Calculated properties

Interstitial Mo (Moᵢ) in YAG (yttrium aluminium garnet) was studied in DD-RSH-CAM (remark: a lower state may be missing; a further charge may be stable; the carriers may be the host's own; a charge may not be stable; this method missed its lab check), where its highest stable charge state equals 6 e.
Er on the Ga site (Er(Ga)) in gallium(III) antimonide was studied in r2SCAN+rVV10, where its net atomic charge of Er from Bader analysis, defect charge state 0 equals 1.58 e.